cubic K2PtI6: theory against experiment

Density. Measurements give 4.96 g/cm³ (298 K). Calculations give 4.63 g/cm³ with PBE, 5.02 g/cm³ with r²SCAN+rVV10 and 4.798 g/cm³ with r2SCAN.